Computed values

DFT-PBEsol run on fcc Cu bicrystal with substitutional Al at its Σ5 (210)[001] symmetric tilt boundary, 0.14 nm² of GB area per Al atom, stretched perpendicular to the GB plane at 0 K, in-plane lattice parameters fixed, bicrystal of 30 sites, 3.6 Å minimum width, GBs 12 Å apart, strain measured from the undoped bicrystal length, tension taken as positive finished: stress along the loading direction at 0% strain = -3.4 GPa, stress along the loading direction at 3% strain = 2.7 GPa, stress along the loading direction at 6% strain = 8.1 GPa, stress along the loading direction at 9% strain = 12.3 GPa, stress along the loading direction at 12% strain = 15.5 GPa, stress along the loading direction at 15% strain = 17.9 GPa